orthorhombic ordered InSe₀.₅S₀.₅ (Pmn2₁, #31), +0.8% biaxial strain in the (001) plane / r2SCAN / computed minimum vertical band gap 1.890 eV
cubic spinel Zn2GeO4 (Fd-3m) / PBE / computed minimum vertical band gap 1.236 eV; vs experiment: Zn2GeO4 (R-3): band gap 4.68 eV